Within PBEsol, Cd4MnS4Se(100) surface [#82] (film thickness 13.8 Å) is found to have a net magnetization of 0.5 μB/atom.
Within HSE06, TaNi [#123] is found to have an average DOS within approximately ±0.4 eV of the Fermi level of 0.729 states/eV per atom.
Within PBEsol, CuPt4Pd3 [#69] is found to have a volumetric mass density of 16.79 g cm⁻³, an avg. NN distance rNN of 2.707 angstrom and an average distance from Cu to its 12 nearest neighbors of 2.709 angstrom.
Within r²SCAN, a neutral Cl vacancy in CsCaSbCl6 [P312] (27-atom cell, from the pure elements) is found to have an energy of formation of 3.0 eV.
Within HSE06, CaZrNbVO8 [#119] is found to have a theoretical VBM–CBM gap of 4.5 eV.
BaPd4SnP2 [#123] was studied in optB88-vdW, where its average DOS within approximately ±0.4 eV of the Fermi level equals 0.574 states/eV per atom.
Within vdW-DF2, Ba4V2Se5S3 [#1] (remark: doubtful: it includes the strain energy of another functional's geometry) is found to have a ΔHf of -1.7 eV atom⁻¹.
When undoped WS2 (2H, P63/mmc) is measured, the band gap is 1.3 eV (indirect). Within HSE06+D3(BJ), the Zr_W defect in 2H-WS2 [#194] (substitution level 1/8) (remark: doubtful: the moment doesn't fit the electron count, so bands are partly filled on this k-mesh) is found to have a theoretical widest band gap in the vicinity of the Fermi level of 0.475 eV, a theoretical gap between the highest occupied and lowest unoccupied levels of 0.000 eV, a M_tot per cell of 1.5 μB and a largest atomic spin magnetic moment of 0.233 μB.